r2SCAN gives a Ga atom (bonded to 4 O; 1.81 Å from the defect) at an O vacancy (charge +2; the missing O was bonded to 2 Ga and 1 Zn; nearest metals Ga at 1.8 Å, Zn at 2.4 Å, Ga at 2.5 Å, Ga at 3.2 Å and Ga at 3.5 Å) in amorphous Ga-Zn oxide (Ga:Zn = 5:1) (remark: such values missed their lab check; a learned potential made the glass) a C_Q (e²qQ/h) of ⁷¹Ga of -27.5 MHz and a quadrupolar asymmetry of 0.51.
r²SCAN ΔSCF on HSE06 geometries predicts that an O atom (bonded to 3 Si at 1.89 to 1.92 Å; 0.3 Å from the defect's centre; 0.9 Å into the 4H-SiC from the interface at the Si face (0001) of 4H-SiC) at a C vacancy (charge +2; 1.3 Å into the 4H-SiC from the interface at the Si face (0001) of 4H-SiC) in a stack of SiO₂ on the basal planes of 4H-SiC (remark: atoms' shifts narrowly missed their lab check; one small model of the interface; atoms move off their sites) has an O 1s chemical shift relative to the same atom in the absence of the defect of 2.33 eV.
HISS predicts that an O vacancy with added H near the interface of Al2O3 on In-terminated InAs(001) (0.4 Å into the amorphous Al2O3 from interface 1, the upper cation-terminated (001) face of InAs against Al2O3) (remark: one site in one model; includes a wider rearrangement of the stack; a lower structure may be missing; the passivant doesn't stay bonded at the defect; its depth differs with its charge; not checked against measurements) has a ΔE_rxn for passivation at E_F = (E_C + E_V)/2 of InAs (molecular H₂ reservoir, negative = exothermic) of 0.05 eV.
r²SCAN-D4//ωB97X-D3(BJ) gives the product complex of the gas-phase ligand exchange Cu(iPr-amd) + SiCl4 → CuCl + SiCl3N(C(CH3)(NCH(CH3)2))(CH(CH3)2) (singlet; iPr-amd: N,N'-diisopropylacetamidinate) (remark: not checked against measurements) an enthalpy change from the free reactants at 298 K of -217.5 kJ/mol.
rev-vdW-DF2 predicts that the band of the wag of CH2 bonded to C and O (the lower in wavenumber of 2 such; one mode per cell) at the reacting site after the step O-HfCl3* + glycol → O-HfCl2(OCH2CH2OH)* + HCl (earlier: HfCl4 binds at O-H and loses Cl as HCl) on α-cristobalite SiO₂(101) surface with 4.9 single silanol groups per nm² (lateral cell size 1.6 nm²) (remark: not checked against measurements; the product may have lower forms) has an IR intensity per cell with the field normal to the surface of 1.0 km/mol.
rev-vdW-DF2//r²SCAN+rVV10 predicts that the reaction B(C2H5)2* → BC2H5* + H* + C2H4(g) (β-hydride elimination; the group's β H atom goes to a surface Ge atom that is three or more bonds from its site) at the two atoms of one dimer (Ge-B(C2H5)2 and Ge-H) on Ge monolayer on Si(001)-(2×1), bare except at the reaction site (2.36 nm² slab cell) (remark: not checked against measurements) has a reaction energy to the separated products of 2.29 eV.
r²SCAN+rVV10 predicts that C replacing Si at the bilayer graphene/C54 TiSi₂(001) coincidence interface (coverage one atom per 0.59 nm², 1:4 matching of surface cells, rotation 0.1°, graphene strain -2.8% and -3.4%, lattice setting a ≤ b ≤ c) (remark: not checked against measurements; an idealized interface, with no sites tried inside the graphene; the fracture surfaces are metastable) has a free-surface segregation energy from its most stable form, off the lattice sites beside an empty Si site, in bulk TiSi2 (negative if bound) (solute on the TiSi2 fracture surface) of -2.81 eV.
HSE06 on r²SCAN geometries predicts that an O atom (bonded to 1 In and 2 Ga; 3.09 Å from the defect) at an O vacancy (charge +2; the missing O was bonded to 2 In and 1 Ga; nearest metals In at 1.6 Å, Ga at 2.6 Å, In at 2.6 Å, Ga at 3.1 Å and Ga at 3.6 Å) in amorphous In-Ga mixed oxide with a molar In-to-Ga ratio of 1:2 (remark: such values missed their lab check; a learned potential made the glass; includes a lasting rearrangement of the glass) has a C_Q (e²qQ/h) of ¹⁷O of 6.43 MHz.